## clean (101)-oriented anatase-type TiO₂ surface, C atom (in C9H21O3Ti; bonded to H, O and 2 C; C-O 1.41 Å, C-C 1.52 Å) of the adsorbed product of the step Ti(OiPr)4 → Ti(OiPr)3* + OiPr*, coverage 0.86 per nm²
r²SCAN+rVV10 results
remark: the product may have lower forms
interatomic distance between bonded C and H atoms: 1.10 Å
height above the topmost non-hydrogen atom of the adsorbate-free surface: 4.1 Å

## gas-phase H₂S activation by PtCl₂(CO) through oxidative addition to yield PtH(SH)Cl₂(CO)
transition-state theory with Eckart tunneling on PW6B95-D3(BJ)//ωB97X-D3(BJ) results
remark: the same calculation in ωB97M-V missed its lab check on rates; overstated, as the saddle lies below the reactants; may be far slower at low pressure; the pair may be trapped as a complex
common logarithm of the high-pressure limiting rate coefficient in cm³ molecule⁻¹ s⁻¹ at 100 °C: -11.7
common logarithm of the high-pressure limiting rate coefficient in cm³ molecule⁻¹ s⁻¹ at 200 °C: -12.1
common logarithm of the high-pressure limiting rate coefficient in cm³ molecule⁻¹ s⁻¹ at 300 °C: -12.3
common logarithm of the high-pressure limiting rate coefficient in cm³ molecule⁻¹ s⁻¹ at 400 °C: -12.4

## polar orthorhombic (Pca21) ZrO2 with In on 6.25% of the cation sites and compensating vacancies on 1.56% of the O sites, (001) film at -2% biaxial strain, one quasi-random Zr30In2O63 cell, uniform polarization reversal through the tetragonal structure
r²SCAN+rVV10 results
remark: this method missed its lab check; real films switch at far lower fields
intrinsic coercive field for forward switching, from the steepest slope of the energy path: 8.4 MV/cm
intrinsic Ec from the steepest slope of the path (backward): 9.4 MV/cm

## bixbyite yttrium(III) oxide, Cu on the Y site, charge 0, spin 1, on the Y site with 6 O at a mean 2.28 Å, about S6 symmetry, nucleus: Y with 6 O at 2.25 to 2.32 Å, 3.44 Å from the atom with the most spin, mean of 6 alike
DD-PBE0 on HSE06 geometries results
remark: hardly checked against measurements for such a metal; the isotropic part lacks core polarization
A_iso(⁸⁹Y): 1.13 MHz
A_dip(⁸⁹Y) (A∥ = A_iso + 2A_dip): -0.13 MHz

## clean β-Ga₂O₃(010) surface, etch step PF3(g) → F (on 2 Ga) + PF2 (on 1 Ga and 1 O), with the surface's Ga-O parted (PF3 breaking its P-F bond), 1.37 nm² cell
HSE06-D3(BJ)//r²SCAN+rVV10 results
remark: the surface is metastable, as it has a lower form
theoretical electronic gap of the starting thin slab model, counting surface states: 3.06 eV
vacuum-aligned HOMO level of the starting slab: -7.21 eV
energy of the lowest unoccupied state of the initial slab, referenced to vacuum: -4.16 eV
theoretical thin-slab band gap including surface states with the products adsorbed: 3.06 eV

## SiH₃CH₃(ads) → SiH₂CH₃(ads) + H(ads) on iPr-amd-precovered (1.3 nm⁻²) Co/Si-terminated CoSi(100), 1.56 nm² cell, iPr-amd: N,N'-diisopropylacetamidinate
optB88-vdW//rev-vdW-DF2 results
remark: the same calculation in rev-vdW-DF2 missed its lab check on clean surfaces' barriers; the clean surface's cell may differ in width
ΔETS relative to the clean surface (gas-phase reference for both): 0.03 eV

## amorphous In-Ga-Zn oxide (In:Ga:Zn = 4:1:1), O atom (bonded to 3 In and 1 Ga; 3.26 Å from the defect) at an O vacancy (charge 0; the missing O was bonded to 2 In and 1 Ga; nearest metals In at 1.3 Å, In at 1.9 Å, Ga at 2.6 Å, Zn at 3.1 Å and In at 3.9 Å)
DFT (r2SCAN) results
remark: such values missed their lab check; a learned potential made the glass
¹⁷O quadrupolar coupling constant C_Q: -1.80 MHz
quadrupolar asymmetry parameter ηQ: 0.47

## h-boron nitride (space group P6₃/mmc, no. 194), H in an interstitial position, net spin 1 μB at charge 0 and 0 μB at charge -1
DD-r²SCAN results
remark: one charge is never the lowest (negative U); such barriers missed their lab check, and real ones can be far lower
electron capture barrier Eb (classical, CCD, initial charge state q = 0): 0.97 eV
non-radiative electron-capture barrier by Marcus theory, starting from charge state 0: 1.42 eV

## m-ZrO₂(010) with TiN(001) top and bottom electrodes, N atom (bonded to 5 Ti at 2.03 to 2.20 Å; 2.9 Å from the defect's centre; in the electrode's outer plane) at O on N's site (in the electrode's outer plane) in a stack
DFT (r2SCAN) results
remark: one small model of the interface; the stack has a lower, rebuilt form; the stack's own moments are left out
N Bader charge (ground state): -1.70 e

## complex of one oxygen vacancy and 2 fluorine atoms near the interface of amorphous Al₂O₃ with the β-Ga₂O₃(2̄01) substrate, 1.1 Å into the β-Ga2O3 from interface 1
hybrid DFT (HSE06) results
remark: one site in one model; shallow levels aren't counted; includes a wider rearrangement of the stack
lowest-formation-energy charge state, EF at VBM of β-Ga₂O₃: 2 e
equilibrium charge state for EF at EC of β-Ga₂O₃: 0.00 e

## CF₂ adsorption on clean P4_2/mnm GeO₂(110), coverage 0.93 per nm², intact
r²SCAN+rVV10 results
surface deformation energy: 2.09 eV
adsorbate preparation energy: 0.09 eV
E_int between the deformed adsorbate and surface: -4.40 eV
nonlocal correlation contribution to the adsorption energy (dispersion): -0.25 eV
ΔZPVE upon adsorption: 0.13 eV
maximum adsorbate vibrational wavenumber (harmonic approximation): 1157 cm^-1

## gas-phase formation of AlH₃ and HF from AlH₂F and H₂ by protonolysis
collision-limit rate theory on PBE0-D3(BJ)//ωB97X-D3(BJ) results
remark: the same calculation in ωB97M-V missed its lab check on rates; no saddle was found, and the real rate may be far lower
log10 of an upper bound on the high-pressure-limit rate coefficient in cm³ molecule⁻¹ s⁻¹ at 100 °C: -32.4
log10 of an upper bound on the high-pressure-limit rate coefficient in cm³ molecule⁻¹ s⁻¹ at 200 °C: -27.3
log10 of an upper bound on the high-pressure-limit rate coefficient in cm³ molecule⁻¹ s⁻¹ at 300 °C: -24.1
log10 of an upper bound on the high-pressure-limit rate coefficient in cm³ molecule⁻¹ s⁻¹ at 400 °C: -21.8